DFT results

Q: What does PBEsol ΔSCF on r2SCAN+rVV10 geometries give for a Xe atom (bonded to Ti of the surface) of reacted XeF2 (split into Xe (on Ti) and 2 × F (on Ti)) on TiN(100) (clean surface) (coverage 0.86 per nm²) (remark: not checked against measurements; other products may be lower; the hole is probably overscreened in this small cell)?
A: The Xe 3d5/2 BE shift from Xe with 2 bonded F neighbors in XeF2 vapor (WF of the adsorbate-free surface added) is -5.38 eV.

Q: What does PBEsol on HSE06 geometries give for the divacancy (V_Ge–V_Ge) in Ge-I (at the measured lattice, charge -3, spin 1/2, about C1 symmetry, nucleus: Ge with 4 Ge at 2.45 to 2.52 Å, 2.52 Å from the atom with the most spin) (remark: probably depends on the cell's size; sensitive to the k-mesh)?
A: The Voronoi atomic spin population ρ is 0.025 electrons.

Task: estimate the r2SCAN+rVV10 result for α-In2Se3-like monolayer Ga2S3 (at +2% biaxial strain, uniform polarization reversal at fixed lattice, starting with the fourfold metal below and sixfold above, s is the path length over all atoms) (remark: not checked against measurements).
Answer: change in electrostatic potential from the vacuum below to the vacuum above at s = 0.31 Å along the path -1.48 V, change in electrostatic potential from the vacuum below to the vacuum above at s = 0.73 Å along the path -1.23 V, change in electrostatic potential from the vacuum below to the vacuum above at s = 1.01 Å along the path -0.99 V, change in electrostatic potential from the vacuum below to the vacuum above at s = 1.34 Å along the path -0.71 V, change in electrostatic potential from the vacuum below to the vacuum above at s = 1.64 Å along the path -0.46 V and change in electrostatic potential from the vacuum below to the vacuum above at s = 2.01 Å along the path -0.11 V

Task: estimate the r2SCAN on r2SCAN+rVV10 geometries result for a surface Si atom (bonded to 2 Co and Si, and to C of the adsorbate; 0.1 Å above the adsorbate-free surface's top heavy atom) beside reacted CF (split into C (on Si) and F (on Si)) on bare CoSi2(111), ending in a Si-Co-Si trilayer (coverage 0.91 per nm²) (remark: other products may be lower).
Answer: ground-state q_Bader(Si) 0.85 e and net Bader charge of the core-ionized silicon atom, core-hole charge included 0.12 e

Task: estimate the ωB97M-V/SMD//B3LYP-D4 with no outer waters result for aqueous [Bi(C6H5N3)(H2O)8]³⁺ (tricapped trigonal prismatic, singlet, ligand bound by 1 ring N, protonated at ring N; ligand, in any protonation state: benzotriazole).
Answer: HOMO level -9.385 eV, orbital energy of the possibly diffuse LUMO 0.084 eV, continuum solvation free energy ΔG_solv -1622.3 kJ mol⁻¹ and magnitude of the dipole moment with the center of mass as origin 7.41 D

Q: What does RPBE//rev-vdW-DF2 give for Mo(NH2)F2* → Mo(NH2)F* + F* on the Mo/N-terminated β-Mo2N(001) surface (remark: this method puts whole depositions too far uphill)?
A: The energy change of the surface reaction, each species adsorbed on its own is 0.02 eV.

Q: What does DD-r2SCAN give for boron substituting for silicon (B_Si) in beta-Si3N4 (net spin 1 μB at charge 0 and 0 μB at charge -1) (remark: from an extrapolated curve; such barriers missed their lab check, and real ones can be far lower)?
A: The hole capture barrier Eb (classical, CCD, initial charge state q = -1) is 0.11 eV.

Task: estimate the r²SCAN result for Ti on Si's site at the C core of the Frank partial of vacancy type in SiC (P63mc) (4H polytype, Burgers vector 1/4[0001], line along ⟨11-20⟩, fault plane (0001), lowest core structure found, one defect per 12.3 Å of line).
Answer: Ti nearest-neighbour distance at the dislocation core (q = 0) 1.97 Å, Löwdin charge on Ti at the dislocation core in charge state 0 1.15 e, core-centre distance of the minimum-energy site, charge 0 2.4 Å and Voronoi excess volume, before segregation, of its most favourable core site at charge 0 10.4 %